Task: estimate the rVV10 result for ZrWS2Te2 (P3m1, trigonal).
Answer: energy of formation -0.7 eV per atom

Task: estimate the DFT-PBEsol result for HfNb2Au9 (P-3m1) (remark: doubtful: a missing or small moment may come from starting with too little spin, or none).
Answer: energy of formation 0.1 eV per atom